{"formula": "AlInO3", "sg": "R3c", "case": "(11-20) surface, 10.4 Å film", "xc": "HSE06@PBE", "calculated smallest valence-to-conduction band gap at the same k-point [eV]": 3.209}
{"formula": "LaAgO2", "sg": "R-3m", "case": "(11-20) surface, 7.6 Å film", "xc": "HSE06@PBE", "calculated smallest valence-to-conduction band gap at the same k-point [eV]": 4.036}
{"formula": "InP (indium(III) phosphide)", "case": "(110) slab, about 8 Å thick, with Sb for the outermost P", "xc": "HSE03", "calculated smallest valence-to-conduction band gap at the same k-point [eV]": 1.093}
{"formula": "HfPtS4", "sg": "#10", "case": "free-standing 2D crystal, 2 layers", "xc": "GGA-PBEsol", "remark": "doubtful: the cells may differ in a second way, such as a distortion that only some of them made, so their differences needn't come from the stated change", "calculated smallest valence-to-conduction band gap at the same k-point [eV]": 1.108}
{"formula": "Ga2AlPAs2", "sg": "#44", "case": "(010) surface, 17.8 Å film", "xc": "PBEsol+D3", "calculated smallest valence-to-conduction band gap at the same k-point [eV]": 1.390}
{"formula": "Ga4Se3S", "sg": "#8", "case": "free-standing 2D crystal, 2 layers", "xc": "HSE06@PBE", "calculated smallest valence-to-conduction band gap at the same k-point [eV]": 2.490}
{"formula": "Si3H", "sg": "#164", "case": "free-standing 2D crystal, 2 layers", "xc": "HSE06@PBE", "calculated smallest valence-to-conduction band gap at the same k-point [eV]": 2.069}
{"formula": "MgHgI4", "sg": "#11", "case": "free-standing 2D crystal, 2 layers", "xc": "HSE06@PBE", "calculated smallest valence-to-conduction band gap at the same k-point [eV]": 2.716}
{"formula": "rutile-type zinc difluoride", "case": "(001) surface, 7.8 Å film", "xc": "HSE06@PBE", "calculated smallest valence-to-conduction band gap at the same k-point [eV]": 6.149, "expt.": "bulk ZnF2 (P42/mnm): band gap = 7.0 eV"}
{"formula": "LaYO3 (lanthanum yttriate)", "sg": "#156", "xc": "AM05", "calculated smallest valence-to-conduction band gap at the same k-point [eV]": 4.419}
{"formula": "SnGeS4", "sg": "#10", "case": "free-standing 2D crystal, 2 layers", "xc": "r²SCAN", "calculated smallest valence-to-conduction band gap at the same k-point [eV]": 1.417}
{"formula": "beta-carborundum", "case": "(110) surface, 9.2 Å film, hydrogen-capped", "xc": "PBEsol+D3", "calculated smallest valence-to-conduction band gap at the same k-point [eV]": 1.892, "expt.": "bulk SiC (3C, F-43m): smallest direct gap = 6.0 eV (298 K)"}
{"formula": "Ga2Al3As5", "sg": "#8", "case": "(11-20) surface, 6.0 Å film", "xc": "HSE", "calculated smallest valence-to-conduction band gap at the same k-point [eV]": 1.095}
{"formula": "HfPt2SSe5", "sg": "#8", "xc": "PBE+D3(BJ)", "calculated smallest valence-to-conduction band gap at the same k-point [eV]": 0.677}
{"formula": "CdSe (cadmium(II) selenide)", "case": "(10-10) slab, about 15 Å thick, with Te for the outermost Se", "xc": "HSE", "calculated smallest valence-to-conduction band gap at the same k-point [eV]": 1.449}
{"formula": "ZrGeO4 (zirconium orthogermanate)", "sg": "#65", "case": "(010) surface, 13.4 Å film", "xc": "HSE06@PBE", "calculated smallest valence-to-conduction band gap at the same k-point [eV]": 3.104}
{"formula": "rock-salt scandium mononitride", "case": "(110) surface, 6.4 Å film", "xc": "RPBE", "calculated smallest valence-to-conduction band gap at the same k-point [eV]": 1.185, "expt.": "bulk ScN (rock-salt, Fm-3m): smallest direct gap = 2.1 eV"}
{"formula": "HgZnO2", "sg": "#65", "case": "(110) surface, 18.3 Å film", "xc": "GGA-PBE", "remark": "doubtful: the gap is so narrow that the bands may be crossed or inverted", "calculated smallest valence-to-conduction band gap at the same k-point [eV]": 0.030}
{"formula": "CaV2O6 (calcium metavanadate)", "sg": "#12", "case": "(010) surface, 5.5 Å film", "xc": "GGA-PBE", "calculated smallest valence-to-conduction band gap at the same k-point [eV]": 2.777}
{"formula": "zinc-blende ZnS", "case": "(110) surface, 9.5 Å film", "xc": "HSE06@PBE", "calculated smallest valence-to-conduction band gap at the same k-point [eV]": 3.617, "expt.": "bulk ZnS (β, zincblende, F-43m): band gap = 3.84 eV"}
{"formula": "GeSi3", "sg": "#12", "xc": "HSE06@PBE", "calculated smallest valence-to-conduction band gap at the same k-point [eV]": 1.435}
{"formula": "Al5P4As", "sg": "#82", "case": "(100) surface, 17.4 Å film", "xc": "HSE06@PBE", "calculated smallest valence-to-conduction band gap at the same k-point [eV]": 1.695}
{"formula": "Al2Si2O7", "sg": "#15", "case": "(001) surface, 4.4 Å film", "xc": "GGA-PBEsol", "calculated smallest valence-to-conduction band gap at the same k-point [eV]": 3.812}
{"formula": "Ga2SeS", "sg": "#156", "xc": "DFT-LDA", "calculated smallest valence-to-conduction band gap at the same k-point [eV]": 1.073}